Simulation summary

At the RPBE level, Mo/Ag(100), single adatom at a close-packed step (remark: the same calculation in r2SCAN+rVV10 missed its lab check on metal adatoms; the adatom is metastable, as it's lower once it enters or rearranges the surface) shows an adsorption energy at the step foot, relative to the free atom (negative = bound) of -1.946 eV.
At the r2SCAN+rVV10 level, In/Ir(100), single adatom at a close-packed step (remark: this method missed its lab check on metal adatoms) shows an adsorption energy at the step foot, relative to the free atom (negative = bound) of -4.917 eV.
According to r2SCAN+rVV10, an individual Sn adatom at the Hf(0001) B-step with triangular microfacets (remark: this method missed its lab check on metal adatoms; the slab's magnetism may be an artefact) has an adsorption energy at the step foot, relative to the free atom (negative = bound) of -5.203 eV.
According to r2SCAN+rVV10, a single Mg adatom at an A step (with a square microfacet) of Co(0001) (remark: this method missed its lab check on metal adatoms) has an adsorption energy at the step foot, relative to the free atom (negative = bound) of -2.642 eV.
At the GGA-PBEsol level, Mo/Pt(100), single adatom at a close-packed step (remark: the same calculation in r2SCAN+rVV10 missed its lab check on metal adatoms; the adatom is metastable, as it's lower once it enters or rearranges the surface; functionals disagree on its spin) shows an adsorption energy at the step foot, relative to the free atom (negative = bound) of -6.947 eV.
At the GGA-PBEsol level, a lone aluminum adatom at a B step on Al(111) whose edge has copper in every second site (remark: the same calculation in r2SCAN+rVV10 missed its lab check on metal adatoms; the added element's arrangement is assumed) shows an adsorption energy at the step foot, relative to the free atom (negative = bound) of -3.558 eV.
At the r2SCAN+rVV10 level, an individual Pd adatom at the Rh(111) B-step with triangular microfacets (remark: this method missed its lab check on metal adatoms; the slab's magnetism may be an artefact) shows an adsorption energy at the step foot, relative to the free atom (negative = bound) of -4.485 eV.
According to RPBE, Mn/Au(100), single adatom at a close-packed step (remark: the same calculation in r2SCAN+rVV10 missed its lab check on metal adatoms) has an adsorption energy at the step foot, relative to the free atom (negative = bound) of -2.923 eV.